| crystal | space group | system | theory | remark | result |
|---|---|---|---|---|---|
| hexagonal tungsten monophosphide(11-20) surface | P-6m2, hexagonal | 9.6-Å-thick slab | DFT-PBEsol | - | DOS within ~0.2 eV of EF 0.720 states/eV per atom |
| monoclinic W3Ge2Si4(0 1 0) surface | C2/m, monoclinic | 4.6-Å-thick slab | DFT-r2SCAN | - | DOS within ~0.2 eV of EF 0.476 states/eV per atom |
| Ta2BP | - | (11-20)-oriented film, roughly 8 angstroms thick, using the ordered phase's crystallographic axes, outermost boron atoms replaced by aluminum | WC | - | DOS within ~0.2 eV of EF 0.621 states/eV per atom |
| trigonal ZrSeTe | P3m1, trigonal | 2D sheet, 1-layer slab | optB86b-vdW | - | DOS within ~0.2 eV of EF 0.266 states/eV per atom |
| NiAuSn8 | C222 | - | DFT-r2SCAN | - | DOS within ~0.2 eV of EF 0.328 states/eV per atom |
| orthorhombic PdNiSi2(1 0 0) surface | Pmn21, orthorhombic | 3.4-Å-thick slab | DFT-PBE | - | DOS within ~0.2 eV of EF 0.463 states/eV per atom |
| LaAgAl3 | I4mm | (100) surface, 6.6 Å film | DFT (LDA) | - | DOS within ~0.2 eV of EF 0.573 states/eV per atom |
| tetragonal Sc2Ni2Sn(1 0 0) surface | P4/mbm, tetragonal | 3.6-Å-thick slab | DFT-r2SCAN | - | DOS within ~0.2 eV of EF 0.694 states/eV per atom |
| anti-ThCr2Si2-type La2BiO2(1 0 1) surface | - | 11.6-Å-thick slab | DFT-r2SCAN | - | DOS within ~0.2 eV of EF 0.116 states/eV per atom |
| orthorhombic KHg2(1 1 0) surface | Imma, orthorhombic | 6.7-Å-thick slab | revPBE | doubtful | DOS within ~0.2 eV of EF 0.289 states/eV per atom |
| metallic silver | - | (10-10)-oriented film, t ≈ 7 Å, outermost Ag atoms replaced with Al | WC | doubtful | DOS within ~0.2 eV of EF 0.305 states/eV per atom |
| tetragonal CrTiCN(1 1 0) surface | P4/mmm, tetragonal | 4.2-Å-thick slab | DFT-PBE | doubtful | DOS within ~0.2 eV of EF 0.866 states/eV per atom |
| orthorhombic barium monosilicide(0 0 1) surface | Cmcm, orthorhombic | 10.4-Å-thick slab | SCAN | - | DOS within ~0.2 eV of EF 0.590 states/eV per atom |
| orthorhombic CuSn4 | Ccce, orthorhombic | - | DFT-PBE | - | DOS within ~0.2 eV of EF 0.466 states/eV per atom; Voigt–Reuss–Hill shear modulus 15.07 GPa; Young's modulus (Voigt–Reuss–Hill average) 41.20 GPa; Poisson's ratio (Hill) 0.367; longitudinal sound velocity vl (polycrystalline) 3.144 km s⁻¹; S-wave velocity of the polycrystalline material 1.443 km s⁻¹ |
| L10 iron palladium(1 1 0) surface | P4/mmm, tetragonal | 5.7-Å-thick slab | AM05 | - | DOS within ~0.2 eV of EF 1.020 states/eV per atom; spin polarization ratio near the Fermi energy -72.97 %; largest local spin magnetic moment μ_spin 3.210 Bohr magnetons |
| orthorhombic ZrPtSi2(0 1 0) surface | Pmc21, orthorhombic | 6.9-Å-thick slab | DFT-r2SCAN | - | DOS within ~0.2 eV of EF 0.654 states/eV per atom |
| monoclinic GaAl2 | C2/m, monoclinic | - | DFT-PBEsol | - | DOS within ~0.2 eV of EF 0.388 states/eV per atom |
| MoPt2-type VPt2(0 0 1) surface | - | 16.8-Å-thick slab | DFT-r2SCAN | - | DOS within ~0.2 eV of EF 0.998 states/eV per atom |
| VSnSSe3 | Cm | sheet, 2 layers | DFT-PBE | - | DOS within ~0.2 eV of EF 0.467 states/eV per atom; spin polarization ratio near the Fermi energy 52.67 %; largest local spin magnetic moment μ_spin 0.918 Bohr magnetons |
| VAl | P4/mmm | - | DFT-PBEsol | - | DOS within ~0.2 eV of EF 0.730 states/eV per atom; average Fermi velocity 3.544 10⁵ m/s |
| hexagonal AlZr(11-20) surface | P-6m2, hexagonal | 7.7-Å-thick slab | DFT-r2SCAN | - | DOS within ~0.2 eV of EF 0.719 states/eV per atom |
| trigonal CrFeSb2(10-10) surface | P-3m1, trigonal | 3.4-Å-thick slab | DFT-PBEsol | - | DOS within ~0.2 eV of EF 1.158 states/eV per atom; spin polarization ratio near the Fermi energy -18.15 %; largest local spin magnetic moment μ_spin 3.231 Bohr magnetons |
| rock-salt cadmium monoxide(0 0 1) surface | - | 12.0-Å-thick slab | optB86b-vdW | - | DOS within ~0.2 eV of EF 0.061 states/eV per atom |
| Li2Sn5 | P4/mbm | (100) surface, 5.1 Å film | DFT-PBE | - | DOS within ~0.2 eV of EF 0.418 states/eV per atom |
| NbW2Mo3 | Amm2 | - | DFT-PBEsol | - | DOS within ~0.2 eV of EF 0.479 states/eV per atom |
| Pt2GeSi | Pmn21 | (100) surface, 7.2 Å film | DFT-PBE | - | DOS within ~0.2 eV of EF 0.401 states/eV per atom |
| monoclinic ordered Zr0.5Ti0.5Se2 | P2/m, monoclinic | - | PBE+D3(BJ) | - | DOS within ~0.2 eV of EF 0.213 states/eV per atom |
| tetragonal MgPb | P4/mmm, tetragonal | - | DFT-PBEsol | - | DOS within ~0.2 eV of EF 0.450 states/eV per atom; average Fermi velocity 11.94 10⁵ m/s |
| RuNiAl3 | I4mm | (110) surface, 4.4 Å film | DFT-PBE | - | DOS within ~0.2 eV of EF 0.560 states/eV per atom |
| Fe3Pd | Cmmm | (010) surface, 4.2 Å film | DFT-PBE | - | DOS within ~0.2 eV of EF 0.889 states/eV per atom; spin polarization ratio near the Fermi energy -59.76 %; largest local spin magnetic moment μ_spin 2.831 Bohr magnetons |
| tetragonal LaIrNiAs2(1 0 0) surface | P4/nmm, tetragonal | 8.7-Å-thick slab | DFT-r2SCAN | - | DOS within ~0.2 eV of EF 0.609 states/eV per atom |
| Nb2AsP | Imm2 | (100) surface, 8.4 Å film | optB88-vdW | - | DOS within ~0.2 eV of EF 0.681 states/eV per atom |